Calculated properties

With PBEsol on r²SCAN geometries, we obtain for Al_Zn at the PSF on the (11-20) plane in ZnO (zinc(II) oxide) [P6_3mc] (R = 1/2[1-101], q = +1) (remark: not checked against measurements) a segregation energy at the site closest to the fault plane (negative = bound) of 0.058 eV and a ΔE_seg (most favorable site near the fault, negative = segregation favored) of -0.103 eV.

With r²SCAN ΔSCF on r²SCAN+rVV10 geometries, we obtain for a C atom (bonded to H and C, and to Si of the surface; one of 2 alike) of intact adsorbed C2H2 on unpassivated silicon (100) in the p(2×2) tilted-dimer structure (adsorbed at an areal density of 0.85/nm²) (remark: less sure, as electrons probably drifted into a level that the hole pulls down) a C 1s core-electron binding energy (CEBE) from the adsorbate-free substrate's vacuum level on a scale anchored to one measured line of 288.78 eV.

With r²SCAN+rVV10//rev-vdW-DF2, we obtain for the elementary step *C6H6 → *cyclo[CCHCHCHCHCH] + *H on the Ir(111) facet (remark: the same calculation in rev-vdW-DF2 missed its lab check) a transition-state energy relative to the adsorbed reactant of 1.16 eV and an Ea,app (from the gas-phase reactant) of -1.57 eV.

Calculations on a Zr atom (bonded to 5 O at 1.88 to 2.22 Å; 1.3 Å into the monoclinic ZrO2 from the interface) in a stack of monoclinic ZrO2(001) on amorphous SiO2 with HSE06 ΔSCF (remark: atoms' shifts narrowly missed their lab check; one small model of the interface) yield an EB(Zr 3d) − mean EB(Zr 3d, monoclinic ZrO2 interior) of -0.11 eV.

Calculations on the reaction MoOCl4* + SiH3* → MoOCl3* + SiH3Cl* on Si-terminated hexagonal MoSi2(10-11) with optB88-vdW//rev-vdW-DF2 (remark: this method puts whole depositions too far uphill) yield a reaction energy at infinite separation of the adsorbed species of 0.01 eV.

With r²SCAN+rVV10//rev-vdW-DF2, we obtain for CF4_ads on rhodium (111) (remark: the same calculation in rev-vdW-DF2 missed its lab check; the slab's lower magnetic state isn't used) an energy of adsorption (negative = exothermic) of -0.25 eV and a formation energy E_f with respect to gaseous HF, CH4 and H2 of 2.28 eV.

Calculations on Ti_4 cluster on an h-BN monolayer (adsorbed without reacting with the surface) with rev-vdW-DF2 (remark: the same calculation in r2SCAN+rVV10 missed its lab check) yield an energy of the heaped or upright form less the flat-lying form of 0.23 eV.

With LAK, we obtain for NiH (nickel monohydride) [Fm-3m] (r2SCAN-relaxed structure) an average Fermi velocity of 4.80 ×10⁵ m/s.

With rev-vdW-DF2 on r²SCAN+rVV10 geometries, we obtain for one H2O molecule in a-SiO2 (normal density, bond-switching model) (most favorable site in one cell, center to nearest glass atom 2.11 Å before insertion, shortest contact after insertion 1.83 Å for H–O) (remark: not checked against measurements; the glass is a bond-switching model) a solution energy E_sol (gas-phase reference, negative = bound) of -0.49 eV.

Calculations on In on the Sn site (InSn) in rutile stannic oxide (most stable configuration of each charge state) with HSE06 hybrid DFT (remark: the supercell may bias an open shell's anisotropy; not checked against measurements) yield a lowest principal elastic dipole moment at charge 0 (positive sign: defect expands the lattice) of 4.2 eV, an intermediate principal elastic dipole component, charge 0 (sign convention: positive = expansive) of 8.2 eV and a maximum eigenvalue of the elastic dipole tensor Pij for q = 0 (positive = expansive) of 10.1 eV.

With r2SCAN meta-GGA, we obtain for the N–vacancy complex (NO–VO) in HfZrO4 (hafnium zirconate) [Pc] (polar orthorhombic phase, Hf and Zr in alternate (001) planes, charge +3, on the O site with 2 Hf at 2.04 to 2.14 Å and 1 Zr at 2.17 Å and the O site with 2 Zr at 2.03 to 2.16 Å and 1 Hf at 2.13 Å, atom: O with 1 N at 1.51 Å, 1 Hf at 2.15 Å and 2 Zr at 2.18 to 2.23 Å, 1.5 Å from the defect) a net Bader charge on O in the ground state of -0.95 e and an O Bader charge variation ΔQ with respect to the perfect lattice of 0.37 e.

With PBE0-D3(BJ)//ωB97X-D3(BJ), we obtain for the gas-phase dissociation CCl3O → COCl2 + Cl (parent molecule: trichloromethoxy radical) (remark: not checked against measurements) a ΔE_diss(0 K) of -0.51 eV.